Calculated properties

| crystal | space group | functional | excess enthalpy over a mechanical mixture of P21/c K₂SnI₆ and P21/c Rb₂SnI₆ [meV/atom] |
|---|---|---|---|
| RbK3Sn2I12 | P1 | r²SCAN | 1.168 |